DFT results

PBEsol predicts that monoclinic ordered AlSb0.75As0.25 [P2_1] has an atomic volume of 25 Å3/atom.

AM05+SOC predicts that tetragonal GaInZrTi [P4mm] (remark: doubtful: it includes the strain energy of another functional's geometry) has a heat of formation of -0.4 eV per atom.

rVV10 gives monoclinic ordered WS1.5Te0.5 [Pm] a B0 of 52 GPa.

r²SCAN predicts that rhombohedral ordered Cs0.5Li0.5H [R3m] (remark: without LO-TO splitting) has a highest Γ-point phonon frequency of 853 1/cm.